otherwise bare Si(001)-(2×1), reaction H* + Cl* → HCl(g) (recombinative desorption) at neighbouring atoms of two dimers in one row (Si-H and Ge-Cl), 2.36 nm² supercell by RPBE//r2SCAN+rVV10 (remark: not checked against measurements; a state with two lone dangling bonds may have a lower, spin-polarized form) → energy of reaction to the separated products 1.37 eV